Computed values

Q: What does r²SCAN give for H at the (10-12)[1-210] symmetric tilt grain boundary of hcp Ru (solute coverage of one atom per 0.69 nm²) (remark: only its sign was checked against measurements)?
A: The free-surface minus interface segregation energy per solute atom (Rice-Wang, negative = embrittling), with the solute at its as-cleaved surface site is -0.73 eV and the change in work of separation per unit area (solute left in its as-cleaved position) is -0.17 J m-2.